## amorphous Si3N4 with 4.3 NH2 and 4.3 NH per nm², reaction N-H* + HfCp2Me2 → N-Hf(C5H5)2Me* + CH4 (HfCp2Me2 = bis(cyclopentadienyl)dimethylhafnium), 1.16 nm² cell, gas at 10 Pa
transition-state theory on HSE06-D3(BJ)//r²SCAN+rVV10 results
remark: r2SCAN+rVV10 missed its lab check on sticking probabilities; its edge-sharing tetrahedra may be unusually reactive; one patch of a glass that a learned potential made; the slab has a lower form
Arrhenius activation energy of the reaction from the adsorbed state (250 °C): 0.85 eV
log10 of the rate constant of the reaction from the adsorbed state in s⁻¹ (250 °C): 2.6
log10 of the reverse rate constant in s⁻¹ (250 °C): -9.3
log10 of the reaction probability per collision (250 °C): -6.7

## clean (0001) facet of Ru, reaction Hf(OtBu)4 → C16H35HfO4* + H* (by C-H scission; Hf(OtBu)4 = tetrakis(tert-butoxo)hafnium) at a full inhibitor layer of 3-hexyne (bound by hexyne → C6H9* + ½ H2; 3.2 per nm²), less one molecule per cell,, in-plane cell area 1.57 nm², pressure of the gas 10 Pa
transition-state theory on r²SCAN+rVV10 results
remark: not checked against measurements; with estimated vibrations
Arrhenius activation energy of the reaction from the adsorbed state (250 °C): 1.22 eV
log10 of the prefactor of the reaction from the adsorbed state in s⁻¹ (250 °C): 11.4
log10 of the rate constant of the reaction from the adsorbed state in s⁻¹ (250 °C): -0.4
log10 of the reverse rate constant in s⁻¹ (250 °C): 4.4
log10 of the reaction probability per collision (250 °C): -13.7

## amorphous SiO2 functionalized with 4.1 Si-CH3 groups per square nanometer, reaction C-H* + RuO4 → C-(RuO4·H)*, in-plane cell area 1.45 nm², pressure of the gas 10 Pa
transition-state theory on r²SCAN+rVV10 results
remark: this method missed its lab check on sticking probabilities; a lower, reacted state exists; may include the release of crowding strain; one patch of a glass that a learned potential made; the slab may have a lower form
Arrhenius activation energy of the reaction from the adsorbed state (250 °C): 1.27 eV
log10 of the prefactor of the reaction from the adsorbed state in s⁻¹ (250 °C): 11.6
log10 of the rate constant of the reaction from the adsorbed state in s⁻¹ (250 °C): -0.7
log10 of the reverse rate constant in s⁻¹ (250 °C): -4.4
log10 of the forward rate per site in s⁻¹, ignoring the reverse reaction (250 °C): -7.5

## bare W(110), reaction HfCp(NMe2)3 → C11H22HfN3* + H* (by C-H scission; HfCp(NMe2)3 = (cyclopentadienyl)tris(dimethylamido)hafnium) at a full inhibitor layer of benzaldehyde (bound by benzaldehyde → C7H5O* + ½ H2; 2.0 per nm²), less one molecule per cell,, 1.48 nm² cell, gas at 10 Pa
transition-state theory on r²SCAN+rVV10 results
remark: not checked against measurements; an unconfirmed saddle; with estimated vibrations
Arrhenius activation energy of the reaction from the adsorbed state (250 °C): 0.57 eV
log10 of the prefactor of the reaction from the adsorbed state in s⁻¹ (250 °C): 13.1
log10 of the rate constant of the reaction from the adsorbed state in s⁻¹ (250 °C): 7.6
log10 of the reverse rate constant in s⁻¹ (250 °C): 1.6
log10 of the reaction probability per collision (250 °C): 0.0

## bare Cu(111), reaction Hf(NMe2)4 → Hf(NMe2)3* + NMe2* (Hf(NMe2)4 = tetrakis(dimethylamido)hafnium) at a full inhibitor layer of benzotriazole (bound by benzotriazole → C6H4N3* + ½ H2; 4.7 per nm²), 1.48 nm² cell, gas at 10 Pa
transition-state theory on optB88-vdW//r²SCAN+rVV10 results
remark: not checked against measurements; a surface atom is drawn up, over an unknown barrier; from a constrained structure, not a true saddle; with estimated vibrations
Arrhenius activation energy of the reaction from the adsorbed state (250 °C): 3.49 eV
log10 of the rate constant of the reaction from the adsorbed state in s⁻¹ (250 °C): -23.7
log10 of the reaction probability per collision (250 °C): -35.4

## dimerized Si(100)-(2×1) slab bearing one OH per dimer along one side of the row and one H per dimer along the other, reaction O-H* + HfCl4 → O-HfCl3* + HCl, in-plane cell area 1.18 nm², pressure of the gas 10 Pa
transition-state theory on HSE06-D3(BJ)//r²SCAN+rVV10 results
remark: r2SCAN+rVV10 missed its lab check on sticking probabilities
Arrhenius activation energy of the reaction from the adsorbed state (250 °C): 0.62 eV
log10 of the rate constant of the reaction from the adsorbed state in s⁻¹ (250 °C): 6.5
log10 of the reverse rate constant in s⁻¹ (250 °C): 11.3
log10 of the reaction probability per collision (250 °C): 0.0

## amorphous HfO2 with 6.7 OH per nm², reaction O-H* + HfCp2Cl2 → O-Hf(C5H5)Cl2* + CpH (HfCp2Cl2 = dichlorobis(cyclopentadienyl)hafnium) at a full inhibitor layer of acetic acid (bound by AcOH + OH* → C2H3O2* + H2O; 6.7 per nm²), less one molecule per cell,, 1.19 nm² cell, gas at 10 Pa
transition-state theory on r²SCAN+rVV10 results
remark: not checked against measurements; a surface atom is drawn up, over an unknown barrier; from a constrained structure, not a true saddle; one patch of a glass that a learned potential made; the true top may be higher; with estimated vibrations
Arrhenius activation energy of the reaction from the adsorbed state (250 °C): 1.50 eV
log10 of the prefactor of the reaction from the adsorbed state in s⁻¹ (250 °C): 11.6
log10 of the rate constant of the reaction from the adsorbed state in s⁻¹ (250 °C): -2.8
log10 of the reverse rate constant in s⁻¹ (250 °C): -2.9
log10 of the reaction probability per collision (250 °C): -14.2

## TiN(111) + 1 ML O (next-layer N sites) + 1/3 ML H (on O), reaction OH* + H2 → H* + H2O, in-plane cell area 0.93 nm², pressure of the gas 10 Pa
transition-state theory on r²SCAN+rVV10 results
remark: this method missed its lab check on barriers
Arrhenius activation energy of the reaction from the adsorbed state (250 °C): 2.65 eV
log10 of the prefactor of the reaction from the adsorbed state in s⁻¹ (250 °C): 10.5
log10 of the rate constant of the reaction from the adsorbed state in s⁻¹ (250 °C): -15.0
log10 of the reverse rate constant in s⁻¹ (250 °C): -2.2
log10 of the reaction probability per collision (250 °C): -27.9

## bare Mo(110), reaction MoO2Cl2 → MoO2Cl* + Cl* at a full inhibitor layer of 1,3-dimethylimidazol-2-ylidene (bound by IMe → C5H7N2* + ½ H2; 2.6 per nm²), 1.54 nm² cell, gas at 10 Pa
transition-state theory on r²SCAN+rVV10 results
remark: not checked against measurements; an unconfirmed saddle; the inhibitors move aside, over an unknown barrier; with estimated vibrations
Arrhenius activation energy of the reaction from the adsorbed state (400 °C): 0.22 eV
log10 of the prefactor of the reaction from the adsorbed state in s⁻¹ (400 °C): 13.2
log10 of the rate constant of the reaction from the adsorbed state in s⁻¹ (400 °C): 11.6
log10 of the reverse rate constant in s⁻¹ (400 °C): -1.5
log10 of the reaction probability per collision (400 °C): 0.0

## amorphous Al2O3 with 7.2 OH/nm², reaction Ru(PhEt)(Et-chd) → Ru(PhEt)* + Et-chd (Ru(PhEt)(Et-chd) = (1-ethyl-1,4-cyclohexadiene)(ethylbenzene)ruthenium), in-plane cell area 1.11 nm², pressure of the gas 10 Pa
transition-state theory on optB88-vdW//r²SCAN+rVV10 results
remark: r2SCAN+rVV10 missed its lab check on sticking probabilities; a lower path may exist; an upper limit; from a constrained structure, not a true saddle; one patch of a glass that a learned potential made; the slab has a lower form; with estimated vibrations
Arrhenius activation energy of the reaction from the adsorbed state (250 °C): 2.45 eV
log10 of the rate constant of the reaction from the adsorbed state in s⁻¹ (250 °C): -11.3
log10 of the reaction probability per collision (250 °C): -18.8